Calculated properties

HfZrO4 (space group P21), Mn on Hf's site, an ordered alloy by DD-RSH-CAM → distance from the Mn atom to its nearest neighbour, O (charge -1) 1.92 Å, displacement of the Mn atom from the lattice site (charge -1) 0.23 Å, distance from the Mn atom to its nearest neighbour, O (charge -2) 2.09 Å, displacement of the Mn atom from the lattice site (charge -2) 0.11 Å, distance from the Mn atom to its nearest neighbour, O (charge -3) 2.13 Å, displacement of the Mn atom from the lattice site (charge -3) 0.14 Å
sinoite (N$_2$OSi$_2$), Al incorporated on the Si sublattice adjacent to B incorporated on the Si sublattice, charge 0, spin 1, about C1 symmetry, nucleus: N with 1 B at 1.58 Å, 1 Si at 1.77 Å and 1 Al at 1.93 Å, with the most spin by r2SCAN on HSE06 geometries (remark: in a test radical the isotropic part was over 25% off the all-electron value) → isotropic ¹⁴N hyperfine coupling a 24.6 MHz, axial ¹⁴N hyperfine coupling b (A∥ = a + 2b) 18.6 MHz
HfO$_2$ (monoclinic, (001) orientation) between TiN(111) electrode layers, O atom (bonded to 3 Hf at 2.05 to 2.11 Å; 2.5 Å from the defect's centre; 3.3 Å into the monoclinic HfO2(001) from the electrode's outer plane) at interstitial O (0.9 Å outside the electrode's outer plane) in a stack by DFT-r2SCAN (remark: one small model of the interface) → Bader charge of O (ground state) -1.33 e, gain of electrons on the atom with a core hole (in the bands within about 1 eV of the Fermi level) 0.00
alpha-Al$_2$O$_3$, Pt interstitial defect, charge -1, spin 1/2, about C1 symmetry, nucleus: Al with 4 O at 1.77 to 2.00 Å, 2.29 Å from the atom with the most spin by r2SCAN on HSE06 geometries (remark: this charge is never the stable one; the isotropic part lacks core polarization) → isotropic ²⁷Al hyperfine coupling a 114 MHz, axial ²⁷Al hyperfine coupling b (A∥ = a + 2b) 5.75 MHz
a 2-atom Cu cluster on Si(111), with one CH3 on each top Si atom, lowest flat-lying form by r2SCAN+rVV10 (remark: an atom lies within the surface; the lowest form lies wholly beneath the top layer; the flat form isn't level) → shortest Cu-Cu distance within the cluster 2.61 Å, shortest distance to a surface Si atom 2.37 Å, net Bader charge on the cluster 0.01 e, net Hirshfeld spin moment on the cluster 0.0 μB, adhesion energy against the free cluster frozen in this shape (positive if bound) 2.81 eV
elementary step SiH$_3$N(CH$_3$)$_2$(ads) → SiH$_2$N(CH$_3$)$_2$(ads) + H(ads) on CsCl-structured RuSi(110) terminated by both Ru and Si, at N(CH$_3$)$_2$ precoverage of 4.1 nm⁻², lateral cell area: 0.97 nm² by harmonic transition-state theory on RPBE//rev-vdW-DF2 (remark: the surface itself rearranges; the layer rearranges into a higher form than its reference, and a lower one may exist; a pose with a barely broken bond is lower; an adsorbed state may be short-lived; an earlier saddle may be higher; may be too fast, as any rise to the separated fragments isn't counted; the reactant is unbound in this method, so this means little) → log10 of the forward rate constant in s⁻¹ (200 °C) 13.0, log10 of the forward rate constant in s⁻¹ (300 °C) 13.1, log10 of the forward rate constant in s⁻¹ (400 °C) 13.1
the gas-phase dissociative electron attachment e⁻ + BMe2(OPh) → BMe2⁻ + OPh by r2SCAN-D4//ωB97X-D3(BJ) (remark: not checked against measurements) → thermochemical threshold energy at 0 K 4.86 eV
hydroxylated β-Ga2O3(010), with 5.8 terminal OH and 5.8 bridging OH per nm², reaction O-H* + Ta(NMe2)5 → O-Ta(NMe2)4* + HNMe2 (first ligand exchange), 1.37 nm² cell by HSE06-D3(BJ)//r2SCAN+rVV10 (remark: r2SCAN+rVV10 missed its lab check on barriers; other bonds change too) → reverse barrier (from the adsorbed products) 0.62 eV
AsGa, Te incorporated on the As sublattice adjacent to the Ga vacancy, charge -2, atom: Te with 3 Ga at 2.63 Å, part of the defect by PBEsol ΔSCF on r2SCAN geometries (remark: such values missed their lab check, which had only other elements; one k-point can split like atoms by about 0.3 eV) → core-level Te 3d binding-energy shift (relative to Te on As's site at charge +1) -1.07 eV
amorphous In2O3, O atom (bonded to 3 In; 2.52 Å from the defect) at an O vacancy holding two H (charge 0; as two H on metals; the missing O was bonded to 3 In; nearest metals In at 2.2 Å, In at 2.3 Å, In at 2.4 Å, In at 3.2 Å and In at 3.2 Å) by DFT-r2SCAN (remark: not checked against measurements; a learned potential made the glass; with the core hole its sign may differ) → initial-state O 1s binding-energy shift (relative to its element's mean in the defect-free film) -0.16 eV, initial-state O 1s binding-energy shift (relative to the same atom without the defect) -0.11 eV
low-cristobalite SiO$_2$(101) (single-silanol coverage: 4.9 nm⁻²), band of the O-H stretch of hydrogen-bonded OH bonded to Si (one mode per cell) at the reacting site before the step O-Hf(C5H5)2Cl* + H2O → O-Hf(C5H5)2(OH)* + HCl (earlier: HfCp2Cl2 binds at O-H and loses Cl as HCl), A$_{cell}$ = 1.6 nm² by r2SCAN+rVV10 → mean length of the stretching bonds 0.973 Å, Cartesian force constant between the bond's two atoms (along the bond) 43.5 eV/Å², hydrogen-bond length from H to Cl 2.21 Å
cubic O$_3$SrTi (space group Pm-3m), vanadium incorporated on the Ti sublattice by DD-RSH-CAM (remark: this charge state isn't settled) → distance from the V atom to its nearest neighbour, O (charge -3) 1.99 Å, displacement of the V atom from the lattice site (charge -3) 0.01 Å
O interstitial close to the Si(001)/Si$_2$N$_2$O interface, 0.3 Å into Si from interface 2, 2 Si bonds at q = 0, 2 Si bonds at q = -2 by DFT-HSE06 (remark: one site in one model; one charge is only metastable; its rebonding leaves an atom further out short of a bond; the defect moves or rebonds away from this site; this method missed its lab check) → transition level above valence band of Si (0/-1) 2.54 eV, transition level below conduction band of Si (0/-1) -1.41 eV, transition level above valence band of amorphous Si2N2O (0/-1) 4.32 eV, transition level below conduction band of amorphous Si2N2O (0/-1) 0.69 eV
(0001) surface of β-Si$_3$N$_4$ terminated by OH (6.0 nm⁻²) and NH (6.0 nm⁻²), etch step (*N)2(*NH)SiF + HCl(g) → (*N)(*NH)SiClF + *NH (HCl breaking the Si-N back bond (to *N)), 1.50 nm² slab model by HSE06-D3(BJ)//r2SCAN+rVV10 with a ωB97M-V cluster correction (remark: r2SCAN+rVV10 missed its lab check on barriers; the surface is metastable, as it has a lower form) → activation barrier (from the adsorbed state) 1.62 eV
hydrogenated amorphous silicon, with 10% H (modelled as H12Si108), reaction Si-H + CH3OH → Si-OCH3 + H2 of one molecule with one Si-H bond, at one 1.5 Å bond picked for a low transition state, with the attacked Si bonded to H at 1.50, Si at 2.32, Si at 2.36 and Si at 2.37 Å, and the leaving H to 1 Si by PBE0-D3(BJ) on r2SCAN+rVV10 geometries (remark: barely checked against measurements; a learned potential made the glass; some cells of the glass have a lower form; probably about 0.2 eV too low, to judge by coupled cluster on molecules) → transition-state energy (relative to the free gas and the empty glass) 1.25 eV
a 5-atom Fe cluster on Ti(0001), unreacted with the surface by r2SCAN+rVV10 (remark: this method missed its lab check; a larger cell may hold a lower, longer shape; the slab's magnetism may be an artefact; its magnetic state differs between methods) → energy of the heaped or upright form less the flat-lying form 1.65 eV
an O vacancy with added H near the interface of amorphous La2O3 on amorphous SiO2, 1.6 Å into the amorphous SiO2 from interface 1 by DFT-HSE06 (remark: one site in one model; the passivant doesn't stay bonded at the defect; the defect moves or rebonds away from this site; an unsure charge correction; its depth differs with its charge; this method missed its lab check) → transition level above valence band of amorphous La2O3 (+3/+1) 2.64 eV
polar orthorhombic (Pca21) HfO2 with Y on 12.5% of the cation sites and compensating vacancies on 3.12% of the O sites, with the dopants filling adjacent cation planes in turn, normal to the polar phase's c axis, stress-free, Hf28Y4O62 cell, uniform polarization reversal through the tetragonal structure by r2SCAN+rVV10 (remark: a more distorted form of the stress-free polar phase is lower) → spontaneous polarization (half the charge switched along c) 40.5 μC/cm², mean travel of the anions relative to the cations 0.449 Å, effective charge of an anion over its travel -1.96 e
monoclinic HfO$_2$ (space group P2$_1$/c), In incorporated on the Hf sublattice adjacent to S incorporated on the O sublattice, charge 0, spin 1/2, on the O site with 3 Hf at a mean 2.08 Å, about C1 symmetry, nucleus: O with 2 Hf at 2.06 to 2.07 Å, 1 In at 2.34 Å and 1 S at 2.36 Å, 2.36 Å from the atom with the most spin by r2SCAN on HSE06 geometries (remark: this charge is never the stable one) → quadrupole coupling eQVzz/h of ¹⁷O -4.66 MHz, net spin on the atom (in its Voronoi cell) 0.343 electrons
RuTi (space group Pm-3m), Cl interstitial defect, ground-state configuration, Cl adjacent to 2 Ru and 4 Ti, Cl$_2$ gas as the Cl reservoir by PBEsol on rescaled r2SCAN geometries (remark: not checked against measurements) → solution energy (without zero-point energy) 4.77 eV, solution energy (with zero-point energy from r2SCAN) 4.83 eV
monoclinic O$_2$Zr, Ta incorporated on the Zr sublattice adjacent to Y incorporated on the Zr sublattice, charge -1, spin 1/2, about C1 symmetry, nucleus: O with 1 Zr at 2.01 Å, 1 Ta at 2.03 Å and 1 Y at 2.29 Å, 2.03 Å from the atom with the most spin by DFT-HSE06 → principal ¹⁷O hyperfine value (smallest in size) -0.16 MHz, principal ¹⁷O hyperfine value (middle in size) 7.54 MHz, principal ¹⁷O hyperfine value (largest in size) 8.40 MHz, core-polarization part of the isotropic ¹⁷O hyperfine coupling 0.06 MHz
CW$_2$ (space group P-31m), Sb incorporated on the C sublattice, most stable of the symmetry-inequivalent sites, chemical-potential limits from the pure elements or the onset of spontaneous vacancies, other compounds neglected by PBEsol on r2SCAN geometries (remark: not checked against measurements) → solution energy (W-rich, Sb from bulk Sb) 7.26 eV, solution energy (C-rich, Sb from bulk Sb) 7.47 eV
reaction AlH(CH$_3$)$_2$* → Al(CH$_3$)$_2$* + H* on Al/Ni-terminated NiAl(110) precovered with 3.7 (Cp) per nm², lateral cell area: 1.64 nm² by r2SCAN+rVV10//rev-vdW-DF2 (remark: the same calculation in rev-vdW-DF2 missed its lab check on clean surfaces' barriers; the layer rearranges into a higher form than its reference, and a lower one may exist) → activation barrier from the adsorbed reactant 0.39 eV
amorphous InGaZnO4 with 6.9 OH per nm², band of the bend of OH bonded to two Zn (the lower in wavenumber of 2 such; one mode per cell) at the reacting site before the step O-H* + O-AlCl2* → (O)2AlCl* + HCl (earlier: AlCl3 monomer binds at O-H and loses Cl as HCl), 1.2 nm² cell by DFT-PBEsol (remark: not checked against measurements; one small patch, and a learned potential made the glass; other bonds also changed, which the equation doesn't show) → infrared intensity (per cell, field normal to the surface) 0.4 km/mol
AlN, layered hexagonal, buckling suppressed by constraint, cation-site dopants Zn (8.33%) and Hf (8.33%), lattice-matched in plane to wurtzite (0001), biaxially strained by -1%, one SQS supercell (Al$_{40}$Zn$_4$Hf$_4$N$_{48}$) by DFT (LDA) (remark: the same calculation in HSE06 missed its lab check) → calculated band gap (counting any defect levels) 2.02 eV
amorphous In-Ga-Zn oxide (In:Ga:Zn = 4:1:1), O atom (bonded to 1 In and 2 Ga; to 2 In and 2 Ga without the defect; 3.42 Å from the defect) at interstitial H (charge -1; as a hydroxyl; nearest metals Zn at 2.4 Å, In at 2.6 Å, In at 2.7 Å, In at 3.0 Å and In at 3.3 Å) by HSE06 on r2SCAN geometries (remark: such values missed their lab check; a learned potential made the glass; metals trap two of the electrons, and in HSE06 such forms are almost never as stable as charge +1; includes a lasting rearrangement of the glass) → quadrupole coupling C_Q of ¹⁷O 3.73 MHz
gaseous CoF(iPr-amd), name: (N,N'-diisopropylacetamidinato)fluorocobalt by G0W0@ωB97X-D3(BJ)//ωB97X-D3(BJ) (remark: not checked against measurements) → binding energy of occupied level 31 (counted from the highest, with levels of like energy grouped) 14.3 eV, binding energy of occupied level 32 (counted from the highest, with levels of like energy grouped) 14.4 eV, binding energy of occupied level 33 (counted from the highest, with levels of like energy grouped) 14.4 eV, binding energy of occupied level 34 (counted from the highest, with levels of like energy grouped) 14.5 eV, binding energy of occupied level 35 (counted from the highest, with levels of like energy grouped) 15.0 eV, binding energy of occupied level 36 (counted from the highest, with levels of like energy grouped) 15.0 eV
MgO, B incorporated on the Mg sublattice adjacent to the Mg vacancy, charge 0, spin 1/2, about Cs symmetry, nucleus: O with 6 Mg at 2.08 to 2.14 Å, 2.93 Å from the atom with the most spin, mean of 2 alike by r2SCAN on HSE06 geometries (remark: HSE06, which gave the structure, may spread the hole too far; in a test radical the isotropic part was over 25% off the all-electron value) → isotropic ¹⁷O hyperfine coupling a -3.34 MHz, axial ¹⁷O hyperfine coupling b (A∥ = a + 2b) -5.50 MHz
bulk crystalline InF$_3$ (space group R-3c), etch reaction InF3(s) + 2 Htfac(g) → InF(tfac)2(g) + 2 HF(g) (tfac = trifluoroacetylacetonate) by ωB97M-V//r2SCAN+rVV10 (remark: only r2SCAN+rVV10 has a lab check's verdict) → overall reaction energy per atom removed 2.11 eV
the reaction N2H4* → NH2NH* + H* on Mo(321) precovered with 2.7 CH2CHCH2 per nm², 1.11 nm² cell by harmonic transition-state theory on optB88-vdW//rev-vdW-DF2 (remark: the same calculation in rev-vdW-DF2 missed its lab check on clean surfaces' barriers; any barrier to entering the layer is left out) → log10 of the reaction probability per collision from the gas (300 °C, if the layer doesn't block it) 0.0
Al(C2H5)2(acac) adsorbed on Al/Cu-terminated η2-CuAl(001) (axes b < c < a), acac: acetylacetonate by r2SCAN+rVV10//rev-vdW-DF2 (remark: the same calculation in rev-vdW-DF2 missed its lab check on binding energies) → harmonic free energy of adsorption at 10 Pa (200 °C) -0.82 eV, harmonic free energy of adsorption at 10 Pa (300 °C) -0.48 eV, harmonic free energy of adsorption at 10 Pa (400 °C) -0.14 eV
a-Ga-Zn-O (cation ratio Ga:Zn = 1:1), H atom (of a hydroxyl; nearest O at 1.007 and 1.60 Å; its O has Zn at 1.99 Å (which has 4 O), Zn at 2.03 Å (4 O), Zn at 2.10 Å (4 O)) at interstitial H (charge -1; as a hydroxyl; nearest metals Zn at 2.4 Å, Zn at 2.4 Å, Zn at 2.5 Å, Zn at 2.6 Å and Ga at 2.7 Å) by DFT-r2SCAN (remark: such values missed their lab check, which had only other elements; a learned potential made the glass; metals trap two of the electrons; includes a lasting rearrangement of the glass) → quadrupole coupling C_Q of ²H 0.174 MHz, field-gradient asymmetry η 0.00